Computed values

At the DFT-HSE06 level, an ultrathin sheet of HfVS$_{4}$ (remark: doubtful: this k-mesh is coarse for a metal) shows a work function of 6.3 eV.